Computed values

| Compound | Case | Functional | Remark | Result |
|---|---|---|---|---|
| bismuth-doped GaAs (F-43m) with a dopant concentration of 6.9×10²⁰ atoms/cm³ (3.12% of the arsenic replaced) | periodically repeated neutral dopants, lattice constants fixed at the undoped r2SCAN values, no SOC | LAK on r2SCAN geometries | not checked against measurements | conduction valley offset ΔE_L from the band edge (undoped host) 0.269 eV; dopant-induced change in the L-valley offset from the conduction band edge 0.007 eV |
| GaAs (F-43m) with O on 6.25% of the As sites (1.4×10²¹ cm⁻³) | periodic array of neutral dopants, at the undoped r2SCAN lattice, no spin-orbit coupling | TASK on r2SCAN geometries | not checked against measurements; its carriers are neither clearly free nor bound | conduction valley offset ΔE_L from the band edge (undoped host) 0.340 eV |
| zinc-doped GaAs (F-43m) with a dopant concentration of 8.1×10²⁰ atoms/cm³ (3.7% of the gallium replaced) | periodically repeated neutral dopants, lattice constants fixed at the undoped r2SCAN values, no SOC | HSE06 on r2SCAN geometries | not checked against measurements | conduction valley offset ΔE_L from the band edge (undoped host) 0.405 eV; dopant-induced change in the L-valley offset from the conduction band edge 0.004 eV |
| SiGe (F-43m) with C on 0.926% of the Ge sites (2.2×10²⁰ cm⁻³) | ordered alloy, periodic array of neutral dopants, at the undoped r2SCAN lattice, no spin-orbit coupling | r²SCAN | not checked against measurements | conduction valley offset ΔE_L from the band edge (undoped host) 0.421 eV; dopant-induced change in the L-valley offset from the conduction band edge -0.065 eV |
| GaAs (F-43m) with Si on 6.25% of the Ga sites (1.4×10²¹ cm⁻³) | periodic array of neutral dopants, at the undoped r2SCAN lattice, no spin-orbit coupling | r²SCAN | not checked against measurements | conduction valley offset ΔE_L from the band edge (undoped host) 0.411 eV; dopant-induced change in the L-valley offset from the conduction band edge -0.003 eV |
| silicon-doped GaAs (F-43m) with a dopant concentration of 8.1×10²⁰ atoms/cm³ (3.7% of the gallium replaced) | periodically repeated neutral dopants, lattice constants fixed at the undoped r2SCAN values, no SOC | TASK on r2SCAN geometries | not checked against measurements | conduction valley offset ΔE_L from the band edge (undoped host) 0.337 eV; dopant-induced change in the L-valley offset from the conduction band edge 0.002 eV |
| GaAs (F-43m) with Be on 3.12% of the Ga sites (6.9×10²⁰ cm⁻³) | periodic array of neutral dopants, at the undoped r2SCAN lattice, no spin-orbit coupling | TASK on r2SCAN geometries | not checked against measurements | conduction valley offset ΔE_L from the band edge (undoped host) 0.337 eV; dopant-induced change in the L-valley offset from the conduction band edge -0.018 eV |
| gallium-doped SiGe (F-43m) with a dopant concentration of 7.3×10²⁰ atoms/cm³ (3.12% of the germanium replaced) | chemically ordered alloy, periodic neutral impurities, r2SCAN lattice of the undoped host, spin-orbit coupling neglected | r²SCAN | not checked against measurements | conduction valley offset ΔE_L from the band edge (undoped host) 0.421 eV; dopant-induced change in the L-valley offset from the conduction band edge 0.012 eV |